DFT results

formula & space group & system & functional & result \\
\hline
CuInBr$_4$ & C2/m & +2.4% biaxial strain in the (100) plane & rev-vdW-DF2 & V/N 27.8 Å³ per atom \\
Pt$_5$CuAl$_4$ & P4/mmm & - & r²SCAN & calculated energy band gap 0.00 eV \\